Calculated properties

At the DFT (PBE) level, L12 Cu3Au (remark: doubtful) shows an average Fermi velocity of 8.584 10⁵ m/s.
According to DFT (PBEsol), simple cubic Sn has an average Fermi velocity of 13.45 10⁵ m/s, a Hill-averaged shear modulus G_H of 13.63 GPa, a VRH Young's modulus of 37.74 GPa, an elastic stiffness constant C11 of 127.7 GPa, an elastic stiffness constant C12 of 17.66 GPa and an elastic stiffness constant C44 of 2.37 GPa. As measured, Sn (β, I41/amd) has a shear modulus of 18 GPa and a Young's modulus of 50 GPa (298 K).
According to AM05, Ni3Fe (space group Fm-3m) has an average Fermi velocity of 2.541 10⁵ m/s and a largest single-site spin moment (m_max) of 2.771 μ_B. Measurements on Fe0.25Ni0.75 (Pm-3m) find an ordered moment of 3.1 μB (single crystal, for Fe, 300 K, atomically ordered, neutron scattering).
According to revPBE, InAg (space group #166) (remark: doubtful) has an average Fermi velocity of 12.22 10⁵ m/s.
According to LDA (VWN), BiMg3 (space group #221) (remark: doubtful) has an average Fermi velocity of 9.959 10⁵ m/s.
According to revPBE, TlEuSSe (space group #160) has an average Fermi velocity of 1.723 10⁵ m/s and a largest single-site spin moment (m_max) of 6.436 μ_B.
At the DFT (PBE) level, Fe2PBr (space group R-3m) (at 6 GPa) shows an average Fermi velocity of 1.451 10⁵ m/s and a largest single-site spin moment (m_max) of 1.103 μ_B.
At the AM05 level, body-centered cubic Au shows an average Fermi velocity of 14.51 10⁵ m/s, an elastic stiffness constant C11 of 172.9 GPa, an elastic stiffness constant C12 of 174.5 GPa and an elastic stiffness constant C44 of 88.79 GPa.
At the AM05 level, L12 Ni3Ge (space group #221) (at 8 GPa) shows an average Fermi velocity of 1.653 10⁵ m/s.
According to r2SCAN meta-GGA, fcc Hf (remark: doubtful) has an average Fermi velocity of 4.514 10⁵ m/s.
At the LAK level, Ni2MoW (space group #25) (remark: doubtful) shows an average Fermi velocity of 3.435 10⁵ m/s.
According to RPBE, CuAl2 (space group #164) (+2.4% biaxial strain in the (0001) plane) (remark: doubtful) has an average Fermi velocity of 9.856 10⁵ m/s.
At the DFT (PBE) level, AlInZn (space group #99) (remark: doubtful) shows an average Fermi velocity of 9.564 10⁵ m/s.
At the r2SCAN+D4 level, Se (space group #51) (remark: doubtful) shows an average Fermi velocity of 11.83 10⁵ m/s.
According to PBEsol+SOC, fcc Cd (remark: doubtful) has an average Fermi velocity of 13.44 10⁵ m/s.
At the DFT (PBE) level, HfN (space group #194) (remark: doubtful) shows an average Fermi velocity of 4.951 10⁵ m/s.
According to DFT-LDA, Zn2Na (space group #191) (at 16 GPa) (remark: doubtful) has an average Fermi velocity of 9.980 10⁵ m/s.
At the DFT (PBEsol) level, TaNbP2 (space group Pmm2) (+1.6% uniaxial strain along [010], other dimensions held) (remark: doubtful) shows an average Fermi velocity of 3.290 10⁵ m/s.
At the DFT (PBE) level, CrB-type CaSi (space group #63) (at 4 GPa) (remark: doubtful) shows an average Fermi velocity of 3.426 10⁵ m/s.
At the DFT (PBEsol) level, SnGe (space group #12) (+4.5% biaxial strain in the (010) plane, other dimensions held) (remark: doubtful) shows an average Fermi velocity of 8.406 10⁵ m/s.
According to SCAN, Fe2OS (space group #160) has an average Fermi velocity of 1.478 10⁵ m/s and a largest single-site spin moment (m_max) of 3.348 μ_B.
According to LDA (VWN), BiI (space group #221) has an average Fermi velocity of 7.999 10⁵ m/s.
According to r2SCAN meta-GGA, NiAs-type TiTe (remark: doubtful) has an average Fermi velocity of 2.106 10⁵ m/s.
According to DFT (PBE), AuSiAs (space group F-43m) (remark: doubtful) has an average Fermi velocity of 5.837 10⁵ m/s.
At the r2SCAN meta-GGA level, CoMnIrSi (space group #216) shows an average Fermi velocity of 6.629 10⁵ m/s and a largest single-site spin moment (m_max) of 3.419 μ_B.
At the vdW-DF2 level, AgNi (space group #166) shows an average Fermi velocity of 2.872 10⁵ m/s, a Hill-averaged shear modulus G_H of 33.97 GPa, a VRH Young's modulus of 91.26 GPa, an elastic stiffness constant C11 of 163.2 GPa, an elastic stiffness constant C12 of 69.39 GPa and an elastic stiffness constant C13 of 63.77 GPa.
According to DFT (PBEsol), Ag3Co (space group #25) (+1.5% uniaxial strain along [100]) (remark: doubtful) has an average Fermi velocity of 2.513 10⁵ m/s.
According to AM05, PtCu (space group #123) has an average Fermi velocity of 3.981 10⁵ m/s.
According to LAK, Ag3Sb (space group P-6m2) (remark: doubtful) has an average Fermi velocity of 10.69 10⁵ m/s.
At the PW91 level, AgF (space group #225) (on the lattice of NaF) shows an average Fermi velocity of 2.262 10⁵ m/s.
At the PW91+SOC level, CuPd2Li (space group #225) (on the lattice of LiPd2Ge) shows an average Fermi velocity of 2.792 10⁵ m/s.
At the DFT-LDA level, Sn2Au (space group #225) (on the lattice of AuGa2) (remark: doubtful) shows an average Fermi velocity of 9.250 10⁵ m/s.